Calculated properties

| crystal | space group | theory | specific heat at 300 K [J/(g K)] |
|---|---|---|---|
| ordered AgAlSe₁.₅S₀.₅ | C2 | r²SCAN | 0.341 |